Formula & Case & Theory & Remark & Result \\
\hline
iPrOH adsorbed on bare RuO2(110) & coverage 0.85 per nm², intact & vdW-DF2 & the same calculation in r2SCAN+rVV10 missed its lab check & adsorption energy (negative if bound) -1.49 eV \\
PCl3 adsorbed on bare Ge(100), with buckled dimers (p(2×2)) & coverage 0.78 per nm², intact & HSE06-D3//r2SCAN+rVV10 & the same calculation in r2SCAN+rVV10 missed its lab check; at best metastable, as a reacted form is lower in r2SCAN+rVV10 & adsorption energy (negative if bound) -1.09 eV \\
BuNH2 adsorbed on hydroxylated α-Al2O3(0001), with 15.3 bridging OH per nm² & molecularly adsorbed at 0.73 per nm² & RPBE-D3//r2SCAN+rVV10 & not checked against measurements & adsorption energy (negative if bound) -0.78 eV \\
EtNH2 adsorbed on amorphous HfO2 with 6.7 OH per nm² & coverage 0.84 per nm², intact & HSE06-D3//r2SCAN+rVV10 & not checked against measurements; one small patch, and a learned potential made the glass & adsorption energy (negative if bound) -1.37 eV \\
HfI$_4$ on non-crystalline SiO$_2$ with 4.1 F per nm² & molecularly adsorbed at 0.69 per nm² & RPBE-D3//r2SCAN+rVV10 & not checked against measurements; one small patch, and a learned potential made the glass; the surface is metastable, as it has a lower form & adsorption energy (negative if bound) -0.55 eV \\
Al(N(CH3)2)2F adsorbed on Al-terminated γ-TiAl(110) & - & r2SCAN+rVV10//rev-vdW-DF2 & the same calculation in rev-vdW-DF2 missed its lab check; the slab's lower magnetic state isn't used & adsorption energy (negative if bound) -3.20 eV; formation energy (against Al(s), CH4(g), NH3(g), HF(g) and H2(g)) -0.75 eV \\
fluorine adatom on boron-precovered molybdenum (321) (23.4 × 10¹⁴ B atoms/cm²) & slab cell with a surface area of 1.11 nm² & optB88-vdW//rev-vdW-DF2 & the same calculation in rev-vdW-DF2 missed its lab check on clean surfaces; the surface itself rearranges; the layer rearranges into a lower form than its reference & adsorption energy (negative if bound) -5.06 eV; change in adsorption energy from the clean surface (positive if weaker) 0.73 eV \\
cyclo[C(CHCH$_3$)CHCHCHCH]* on Ru(0001) & - & r2SCAN+rVV10//rev-vdW-DF2 & the same calculation in rev-vdW-DF2 missed its lab check & adsorption energy (negative if bound) -4.21 eV; formation energy (against CH4(g) and H2(g)) 5.13 eV \\
HF adsorbed on the Ir(211) surface & - & r2SCAN+rVV10//rev-vdW-DF2 & the same calculation in rev-vdW-DF2 missed its lab check & adsorption energy (negative if bound) -0.39 eV \\
CO2 adsorbed on Rh(111) precovered with 6.0 O per nm² & 1.01 nm² cell & r2SCAN+rVV10//rev-vdW-DF2 & the same calculation in rev-vdW-DF2 missed its lab check on clean surfaces; the slab's lower magnetic state isn't used & adsorption energy (negative if bound) -0.44 eV; change in adsorption energy from the clean surface (positive if weaker) -0.17 eV \\
surface-bound HCl on aluminum-terminated θ-CuAl$_2$(001) & - & r2SCAN+rVV10//rev-vdW-DF2 & the same calculation in rev-vdW-DF2 missed its lab check; some starts fell apart, so it may be short-lived & adsorption energy (negative if bound) -0.23 eV \\
AlMeCl2 adsorbed on Si(100)-(2×1), with one OH and one H on each dimer, and every OH on the same side of the row & molecularly adsorbed at 0.85 per nm² & ωB97M-V//r2SCAN+rVV10 & not checked against measurements; counts from the monomer, though the vapour can be largely dimers & adsorption energy (negative if bound) -1.89 eV \\